| Formula | Case | Method | Remark | Result |
|---|---|---|---|---|
| clean Cu(111) | reaction Al(iBu)3 → AlC8H18* + C4H8* + H* (in which further bonds part too; Al(iBu)3 = triisobutylaluminium), A = 1.48 nm², P = 10 Pa | transition-state theory on rev-vdW-DF2//r2SCAN+rVV10 | this method missed its lab check on sticking probabilities; a by-product's leaving isn't counted; a lower path may exist; assumes that the H is carried off; other bonds change too | log10 of the net rate per site in s⁻¹ at 150 °C, ignoring competing reactions 3.1; log10 of the net rate per site in s⁻¹ at 250 °C, ignoring competing reactions 3.7; log10 of the net rate per site in s⁻¹ at 350 °C, ignoring competing reactions 2.9; log10 of the net rate per site in s⁻¹ at 450 °C, ignoring competing reactions 2.2 |
| amorphous SiO₂ surface with an OH density of 4.1 nm⁻² | bis(ethylcyclopentadienyl)ruthenium adsorbed on a full inhibitor layer of benzoic acid (bound by PhCOOH + OH* → C7H5O2* + H2O; 3.4 per nm²), less one molecule per cell,, lateral cell area: 1.45 nm² | rev-vdW-DF2//r2SCAN+rVV10 | not checked against measurements; one patch of a glass that a learned potential made; the slab has a lower form | molecular E_ads, negative for exothermic adsorption -1.13 eV |
| amorphous HfO₂ surface with an OH density of 6.7 nm⁻² | HfCl4 adsorbed on a full inhibitor layer of methanethiol (bound by MeSH + OH* → CH3S* + H2O; 3.3 per nm²), less one molecule per cell,, lateral cell area: 1.19 nm² | transition-state theory on rev-vdW-DF2//r2SCAN+rVV10 | not checked against measurements; one patch of a glass that a learned potential made; with estimated vibrations | Arrhenius activation energy E_a,des for desorption of the intact molecule, T = 250 °C 1.25 eV; base-10 logarithm of the rate constant for desorption of the intact molecule in s⁻¹ at 150 °C 2.9; base-10 logarithm of the rate constant for desorption of the intact molecule in s⁻¹ at 250 °C 5.7; base-10 logarithm of the rate constant for desorption of the intact molecule in s⁻¹ at 350 °C 7.7 |
| amorphous Al2O3 with 7.2 OH per nm² | reaction O-H* + MoO2(acac)2 → O-MoO2(acac)* + Hacac (MoO2(acac)2 = bis(acetylacetonato)dioxomolybdenum) at a full inhibitor layer of aniline (bound by aniline + OH* → C6H6N* + H2O; 4.5 per nm²), less one molecule per cell,, 1.11 nm² cell, gas at 10 Pa | transition-state theory on rev-vdW-DF2//r2SCAN+rVV10 | not checked against measurements; a higher saddle may lie on the way; crowded by its periodic images; from a constrained structure, not a true saddle; one patch of a glass that a learned potential made; the slab has a lower form; the top may be a constrained point on the way into the layer; with estimated vibrations | log10 of the net rate per site in s⁻¹ at 150 °C, ignoring competing reactions -42.3; log10 of the net rate per site in s⁻¹ at 250 °C, ignoring competing reactions -35.1; log10 of the net rate per site in s⁻¹ at 350 °C, ignoring competing reactions -30.1 |